SrPbWMoO8 [I-4, no. 82]
functional: PET-OMat-S (machine-learned potential)
atomic volume: 15.5 Å³/atom

Rb2PdSSe [Imm2, no. 44]
functional: r2SCAN+D3(BJ)-ATM
ΔEf: -1.09 eV per atom